1. Ca-alloyed BaTiO<sub>3</sub> perovskite with 6 Ca on the Ba sublattice per 8 formula units, single SQS realization in space group P42mc, no external stress, a ≤ b ≤ c in the pseudocubic frame: r2SCAN+rVV10 (remark: not checked against measurements; the perovskite cell's tilts and polarity may come from its cation order) average bond angle at anions shared by neighboring octahedra 159.2 °
2. Ca-alloyed SrTiO<sub>3</sub> perovskite with 4 Ca on the Sr sublattice per 8 formula units, one special quasirandom structure, (001) film biaxially strained by +1%, Pm phase, pseudocubic a ≤ b: LDA (remark: not checked against measurements; the perovskite cell's tilts and polarity may come from its cation order; for one orientation of the dopants) average bond angle at anions shared by neighboring octahedra 159.9 °
3. Ca-alloyed BaZrO<sub>3</sub> perovskite with 2 Ca on the Ba sublattice per 8 formula units, Pmm2 (No. 25), one unstressed SQS cell, pseudocubic setting with a ≤ b ≤ c: r2SCAN+rVV10 (remark: not checked against measurements; the perovskite cell's tilts and polarity may come from its cation order) average bond angle at anions shared by neighboring octahedra 162.2 °
4. Sr<sub>3</sub>Zr<sub>2</sub>O<sub>7</sub> (Ruddlesden-Popper), unstressed polar Cmc2₁ phase, ideal Ruddlesden-Popper axes with a ≤ b: r2SCAN+rVV10 (remark: not checked against measurements) average bond angle at anions shared by neighboring octahedra 157.4 °
5. (Y, Al) co-substituted perovskite CaTiO<sub>3</sub> (6 Y on Ca sites and 6 Al on Ti sites per 8 formula units), stress-free crystal modeled by one SQS with Pm symmetry, pseudocubic lattice constants a ≤ b ≤ c: LDA (remark: not checked against measurements; the perovskite cell's tilts and polarity may come from its cation order) average bond angle at anions shared by neighboring octahedra 151.9 °, maximum angular distortion of the unit cell from 90° 1.6 °
6. perovskite polymorph of SrTiO<sub>3</sub>, stress-free, space group Cc, pseudocubic axes a ≤ b ≤ c: r2SCAN+rVV10 (remark: not checked against measurements; its symmetry isn't settled) average bond angle at anions shared by neighboring octahedra 173.2 °, maximum angular distortion of the unit cell from 90° 0.1 °
7. perovskite CaTiO3 with 4 Y for Ca and 4 Al for Ti in 8 formula units, one quasi-random cell, stress-free, space group P1, pseudocubic axes a ≤ b ≤ c: r2SCAN+rVV10 (remark: not checked against measurements; the perovskite cell's tilts and polarity may come from its cation order) average bond angle at anions shared by neighboring octahedra 153.1 °, maximum angular distortion of the unit cell from 90° 1.4 °
8. Ca<sub>3</sub>Sn<sub>2</sub>O<sub>7</sub> (Ruddlesden-Popper), unstressed polar Cmc2₁ phase, ideal Ruddlesden-Popper axes with a ≤ b: LDA (remark: not checked against measurements) average bond angle at anions shared by neighboring octahedra 145.3 °, maximum angular distortion of the unit cell from 90° 1.9 °
9. perovskite polymorph of NdInO<sub>3</sub>, space group Pnma, zero stress, pseudocubic axes with a ≤ b ≤ c: PBEsol (remark: not checked against measurements) average bond angle at anions shared by neighboring octahedra 140.6 °, maximum angular distortion of the unit cell from 90° 3.1 °
10. Ruddlesden-Popper Sr5Ti4O13, stress-free, space group Ccce, the ideal Ruddlesden-Popper cell's axes a ≤ b: LDA (remark: not checked against measurements) average bond angle at anions shared by neighboring octahedra 174.7 °
11. Ca-alloyed SrTiO<sub>3</sub> perovskite with 4 Ca on the Sr sublattice per 8 formula units, one quasi-random cell, (001) film clamped to the lattice of SrVO3, space group Pm, pseudocubic axes a ≤ b: r2SCAN+rVV10 (remark: not checked against measurements; the perovskite cell's tilts and polarity may come from its cation order; for one orientation of the dopants) average bond angle at anions shared by neighboring octahedra 161.1 °
12. Ca-alloyed SrTiO<sub>3</sub> perovskite with 6 Ca on the Sr sublattice per 8 formula units, single SQS realization in space group P42mc, no external stress, a ≤ b ≤ c in the pseudocubic frame: PBEsol (remark: not checked against measurements; the perovskite cell's tilts and polarity may come from its cation order) average bond angle at anions shared by neighboring octahedra 156.8 °
13. (La, Al) co-substituted perovskite CaTiO<sub>3</sub> (3 La on Ca sites and 3 Al on Ti sites per 8 formula units), stress-free P1 structure, one SQS configuration, axes of the pseudocubic cell with a ≤ b ≤ c: r2SCAN+rVV10 (remark: not checked against measurements; the perovskite cell's tilts and polarity may come from its cation order) average bond angle at anions shared by neighboring octahedra 160.6 °, maximum angular distortion of the unit cell from 90° 0.1 °
14. Ba<sub>3</sub>Hf<sub>2</sub>O<sub>7</sub> (Ruddlesden-Popper), sp. gr. I4/mmm, zero external stress, indexed on the ideal Ruddlesden-Popper cell, b ≥ a: LDA (remark: not checked against measurements) average bond angle at anions shared by neighboring octahedra 178.8 °
15. Ruddlesden-Popper Ca2HfO4, stress-free, space group Pbca, the ideal Ruddlesden-Popper cell's axes a ≤ b: PBEsol (remark: not checked against measurements) average bond angle at anions shared by neighboring octahedra 147.4 °, maximum angular distortion of the unit cell from 90° 1.3 °